With HSE06 on r²SCAN geometries, we obtain for a Ga atom (neighbours O at 1.87, 1.96, 2.00 and 2.21 Å; nearest metal Zn at 2.86 Å; 1.7 Å from the defect) with the most spin in its sphere at an O vacancy (charge +1; the missing O was bonded to 1 Ga and 2 Zn; nearest metals Ga at 1.7 Å, Zn at 1.9 Å, Zn at 2.3 Å, Ga at 3.0 Å and Ga at 3.5 Å) in a-GaZnO (Ga:Zn = 1:2) (remark: a learned potential made the glass; this form is never the stable one in HSE06) a spin-up minus spin-down s-electron count in the atomic PAW sphere of 0.109 electrons, an on-site p spin magnetisation within the PAW radius of 0.083 electrons and a l = 2 spin population in the atom's PAW augmentation sphere of 0.008 electrons.

Calculations on SiFI adsorbed on Si-terminated ZrSi2(021) (axes c < a < b) with r²SCAN+rVV10//rev-vdW-DF2 (remark: the same calculation in rev-vdW-DF2 missed its lab check) yield a formation energy relative to HF(g), SiH4(g), HI(g) and H2(g) of -3.05 eV.